Calculated properties

We ran r2SCAN+D3(BJ) on hexagonal aluminum monoselenide in P6_3mc (in the GaSe lattice) and found that its G_Hill is 21.43 GPa, its Young's modulus E in the Hill approximation is 53.72 GPa, its second-order elastic constant C11 is 100.8 GPa, its second-order elastic constant C12 is 28.27 GPa and its second-order elastic constant C13 is 13.12 GPa.
When Hf6RhGa2 in P-62m is calculated with SevenNet-0 (machine-learned potential), the G_Hill is 11.13 GPa, the Young's modulus E in the Hill approximation is 32.32 GPa, the second-order elastic constant C11 is 126.5 GPa, the second-order elastic constant C12 is 108.5 GPa, the second-order elastic constant C13 is 106.4 GPa and the second-order elastic constant C33 is 114.0 GPa.
When rhombohedral AsP3S4Sc8 in R-3m is calculated with PET-OMAD-S (machine-learned potential), the G_Hill is 61.46 GPa, the Young's modulus E in the Hill approximation is 152.9 GPa, the second-order elastic constant C11 is 177.0 GPa, the second-order elastic constant C12 is 50.72 GPa, the second-order elastic constant C13 is 71.45 GPa and the second-order elastic constant C33 is 153.5 GPa.
We ran PET-OMat-S (machine-learned potential) on LaC2 in C2/c and found that its G_Hill is 31.25 GPa, its Young's modulus E in the Hill approximation is 82.96 GPa, its Poisson's ratio νH in the Hill approximation is 0.328, its speed of sound (longitudinal, polycrystalline) is 4.824 km s⁻¹, its polycrystalline transverse sound velocity is 2.443 km s⁻¹ and its Debye temperature derived from elastic moduli is 315.7 K.